{"compound": "Sc₄Pt₂PdAg", "space_group": "#166", "method": "hybrid DFT (HSE06)", "density of electronic states g(E) within roughly 0.4 eV on either side of the Fermi level [states/eV per atom]": 0.496}
{"compound": "IrAg2NiAl4", "space_group": "Fmm2", "method": "SCAN+rVV10", "density of electronic states g(E) within roughly 0.4 eV on either side of the Fermi level [states/eV per atom]": 0.270}
{"compound": "La₂Mn₃RhP₄", "space_group": "#115", "method": "r²SCAN+rVV10", "density of electronic states g(E) within roughly 0.4 eV on either side of the Fermi level [states/eV per atom]": 0.738}
{"compound": "TiCu₄", "space_group": "#62", "method": "DFT-PBEsol", "density of electronic states g(E) within roughly 0.4 eV on either side of the Fermi level [states/eV per atom]": 0.416}
{"compound": "Pt₃GaO₈", "space_group": "#166", "method": "r²SCAN+rVV10", "density of electronic states g(E) within roughly 0.4 eV on either side of the Fermi level [states/eV per atom]": 0.597}
{"compound": "Pt₇Ag₅", "space_group": "#12", "method": "hybrid DFT (HSE06)", "density of electronic states g(E) within roughly 0.4 eV on either side of the Fermi level [states/eV per atom]": 0.428}
{"compound": "NiRu₃Co₄Si₃Ge", "space_group": "#6", "method": "DFT-PBEsol", "density of electronic states g(E) within roughly 0.4 eV on either side of the Fermi level [states/eV per atom]": 0.889}
{"compound": "WRh₃", "space_group": "#194", "system": "Cr_{Rh} defect, 1-in-18 replacement", "method": "hybrid DFT (HSE06)", "density of electronic states g(E) within roughly 0.4 eV on either side of the Fermi level [states/eV per atom]": 0.428}
{"compound": "Sc4TiIr5", "space_group": "P4/mmm", "method": "DFT (r2SCAN)", "density of electronic states g(E) within roughly 0.4 eV on either side of the Fermi level [states/eV per atom]": 0.424}
{"compound": "Pt₂Ga₂Al", "space_group": "#164", "system": "Sn_{Ga} defect, 1-in-18 replacement", "method": "DFT (LDA)", "density of electronic states g(E) within roughly 0.4 eV on either side of the Fermi level [states/eV per atom]": 0.206}
{"compound": "Hf₃GeN₂", "space_group": "#194", "method": "DFT (r2SCAN)", "density of electronic states g(E) within roughly 0.4 eV on either side of the Fermi level [states/eV per atom]": 0.291}
{"compound": "AgCu₂I₄", "space_group": "#111", "method": "vdW-DF", "density of electronic states g(E) within roughly 0.4 eV on either side of the Fermi level [states/eV per atom]": 0.792}
{"compound": "Hf₃GeCN", "space_group": "#164", "system": "O_{N} defect, 12.5% O substitution", "method": "r²SCAN+SOC", "density of electronic states g(E) within roughly 0.4 eV on either side of the Fermi level [states/eV per atom]": 0.309}
{"compound": "Sc₃SiS₂", "space_group": "#12", "system": "In_{Sc} defect (site 1 of 2), 1-in-15 replacement", "method": "DFT (LDA)", "density of electronic states g(E) within roughly 0.4 eV on either side of the Fermi level [states/eV per atom]": 0.372}
{"compound": "MgHf₄S₈", "space_group": "#12", "system": "Mg_{Hf}× defect (site 1 of 2), 26-atom simulation cell", "method": "HSEsol", "density of electronic states g(E) within roughly 0.4 eV on either side of the Fermi level [states/eV per atom]": 0.252}
{"compound": "Cu₄SiGe", "space_group": "#74", "method": "DFT (r2SCAN)", "density of electronic states g(E) within roughly 0.4 eV on either side of the Fermi level [states/eV per atom]": 0.315, "E_mix (ref. Cu₂Ge and Cu₂Si, both P4/nmm) [meV/atom]": 5.149}
{"compound": "Ti2PdAl8", "space_group": "P4/mmm", "method": "DFT (r2SCAN)", "density of electronic states g(E) within roughly 0.4 eV on either side of the Fermi level [states/eV per atom]": 0.451}
{"compound": "Ni₂In₂Bi", "space_group": "#156", "system": "Pb_{Bi} defect, 1-in-6 replacement", "method": "r²SCAN+SOC", "density of electronic states g(E) within roughly 0.4 eV on either side of the Fermi level [states/eV per atom]": 0.476}
{"compound": "La₅Ru₂Ga", "space_group": "#69", "system": "Pb_{Ga} defect, 1-in-4 replacement", "method": "DFT (r2SCAN)", "remark": "doubtful: the cells may differ in a second way, such as a distortion that only some of them made, so their differences needn't come from the stated change", "density of electronic states g(E) within roughly 0.4 eV on either side of the Fermi level [states/eV per atom]": 0.807}
{"compound": "RhIrAl4", "space_group": "P4/mmm", "system": "Ru substituting for Rh, 1 in 4", "method": "vdW-DF2", "density of electronic states g(E) within roughly 0.4 eV on either side of the Fermi level [states/eV per atom]": 0.321}
{"compound": "HfZrSn", "space_group": "#157", "system": "Ti_{Hf} defect, 1-in-9 replacement", "method": "DFT-PBEsol", "density of electronic states g(E) within roughly 0.4 eV on either side of the Fermi level [states/eV per atom]": 0.626}
{"compound": "BaCo₂Ga₉", "space_group": "#191", "system": "Xeᵢ× defect, 24-atom simulation cell", "method": "DFT-PBEsol", "density of electronic states g(E) within roughly 0.4 eV on either side of the Fermi level [states/eV per atom]": 0.328}
{"compound": "HfZrSbAs", "space_group": "#164", "system": "V_{As}× defect (next to 6 Hf), 32-atom simulation cell", "method": "hybrid DFT (HSE06)", "density of electronic states g(E) within roughly 0.4 eV on either side of the Fermi level [states/eV per atom]": 0.391}
{"compound": "Y₄SbBi₃", "space_group": "#13", "system": "Se_{Bi} defect (site 3 of 3), 1-in-12 replacement", "method": "DFT (LDA)", "remark": "doubtful", "density of electronic states g(E) within roughly 0.4 eV on either side of the Fermi level [states/eV per atom]": 0.201}